At the HSE06+D3 level, rhombohedral COSe (space group #160) (pressure: 1 GPa) shows a calculated direct band gap of 5.216 eV and a harmonic mean of the directional hole effective masses of 2.068 m0.

At the HSE06+D3 level, triclinic C7H6N4O (space group #2) shows a calculated direct band gap of 3.187 eV.